Computed values

Crystal  Symmetry  Functional  Result
tetragonal Ru4YLaP4  P4/mmm  r2SCAN meta-GGA  average net Bader charge per La atom 1.58 e; average net Bader charge per Y atom 1.76 e; average net Bader charge per Ru atom -0.27 e; average net Bader charge per P atom -0.56 e
Sn5As4Se  C2/m  r2SCAN meta-GGA  N(EF) 0.44 per eV per atom